Calculated properties

formula  space group  system  method  remark  surface formation energy [J/m2]
CuGa2AsTe2  I-4m2  (100) surface, 8.3 Å film  WC  doubtful: it includes the strain energy of another functional's geometry  0.56
AuAl  Pnma, orthorhombic  (100)-oriented surface, 12.4-Å-thick slab  r2SCAN+SOC  -  1.23
Zr2TiAl  Fm-3m  (110) surface, 9.5 Å film  DFT-LDA  doubtful: it includes the strain energy of another functional's geometry  1.79
cubic Cs₂NaAlF₆  Fm3̄m, cubic  (110)-oriented surface, 9.1-Å-thick slab  BEEF-vdW  doubtful: it includes the strain energy of another functional's geometry  0.42
VWRu  P4/nmm, tetragonal  (100)-oriented surface, 4.5-Å-thick slab  DFT (PBEsol)  -  3.45
VIr3  P63/mmc  (10-10) surface, 9.4 Å film  MS-B86bl  doubtful: it includes the strain energy of another functional's geometry  3.17
Fe₃PtNi₂  Cmmm, orthorhombic  (100)-oriented surface, 5.4-Å-thick slab  DFT-LDA  doubtful: it includes the strain energy of another functional's geometry  3.10
SrLaCoH₆  F4̄3m, cubic  (110)-oriented surface, 5.1-Å-thick slab  PET-OMat-S (machine-learned potential)  -  0.55
BaIn₂Te₄  P4/nbm, tetragonal  (101)-oriented surface, 8.1-Å-thick slab  HSE06 hybrid DFT  -  0.39
Zr₂AuAg  I4/mmm, tetragonal  (100)-oriented surface, 10.6-Å-thick slab  HSE06 hybrid DFT  doubtful: it includes the strain energy of another functional's geometry  1.48
Ti₂Al₃  P4/m, tetragonal  (110)-oriented surface, 13.3-Å-thick slab  HSEsol  doubtful: it includes the strain energy of another functional's geometry  2.56
Fe₈N  I4/mmm, tetragonal  (101)-oriented surface, 8.3-Å-thick slab  MACE-MPA-0 (machine-learned potential)  -  2.44
Hf8Al  I4/mmm  (001) surface, 8.5 Å film  r2SCAN meta-GGA  -  1.84
Rb₄PtAs₂  R3̄m, rhombohedral  (112̄0)-oriented surface, 8.7-Å-thick slab  PET-OMat-S (machine-learned potential)  -  0.23
hafnium monosulfide  I4₁md, tetragonal  (110)-oriented surface, 13.1-Å-thick slab  r2SCAN meta-GGA  -  1.71
Sr₂AsI  R3̄m, rhombohedral  (112̄0)-oriented surface, 9.1-Å-thick slab  PBEsol+D3  doubtful: it includes the strain energy of another functional's geometry  0.80
LaScGa₂  Fm3̄m, cubic  (110)-oriented surface, 5.0-Å-thick slab  HISS  doubtful: it includes the strain energy of another functional's geometry  0.91
Au₂Sn₃  P6₃/mmc, hexagonal  (0001)-oriented surface, 19.7-Å-thick slab  DFT (PBEsol)  -  0.62
Nb₂Ni  I4/mcm, tetragonal  (100)-oriented surface, 9.2-Å-thick slab  HSE06 hybrid DFT  doubtful: it includes the strain energy of another functional's geometry  2.62
ZrTiAs2  P63mc  (11-20) surface, 7.4 Å film  HSE06 hybrid DFT  doubtful: it includes the strain energy of another functional's geometry  1.47
Ta₅Pd  Cmmm, orthorhombic  (010)-oriented surface, 6.7-Å-thick slab  BEEF-vdW  doubtful: it includes the strain energy of another functional's geometry  2.92
Y₃Rh  Pnma, orthorhombic  (100)-oriented surface, 3.5-Å-thick slab  r2SCAN meta-GGA  -  1.28
Y₆AuAg₅  P2/m, monoclinic  (001)-oriented surface, 15.2-Å-thick slab  HSE06 hybrid DFT  doubtful: it includes the strain energy of another functional's geometry  1.08
Ni2CuSb  Fm-3m  (110) surface, 4.2 Å film  r2SCAN+rVV10  -  1.37
FePt2  I41/amd  (001) surface, 11.5 Å film  DFT (PBEsol)  -  2.62
Sr₄HgPb₂  R3̄m, rhombohedral  (112̄0)-oriented surface, 8.5-Å-thick slab  rev-vdW-DF2  doubtful: it includes the strain energy of another functional's geometry  0.61
Ba₅Sr₂Au₂  P3̄m1, trigonal  (112̄0)-oriented surface, 6.7-Å-thick slab  r2SCAN+D3(BJ)-ATM+SOC  doubtful: it includes the strain energy of another functional's geometry  0.46
Ti₃TaRu₂  P4/mmm, tetragonal  (110)-oriented surface, 8.6-Å-thick slab  r2SCAN meta-GGA  -  2.50
radium telluride  Fm3̄m, cubic  (001)-oriented surface, 10.7-Å-thick slab  SCAN+rVV10  -  0.34
MgZrIrAl  F4̄3m, cubic  (110)-oriented surface, 6.8-Å-thick slab  HSE06 hybrid DFT  doubtful: it includes the strain energy of another functional's geometry  1.72
Y₂ScAlO₆  P2₁/c, monoclinic  (010)-oriented surface, 8.3-Å-thick slab  MACE-MPA-0 (machine-learned potential)  -  1.21
BaNbRhAs₂  I4̄m2, tetragonal  (100)-oriented surface, 8.2-Å-thick slab  HSE06 hybrid DFT  doubtful: it includes the strain energy of another functional's geometry  1.15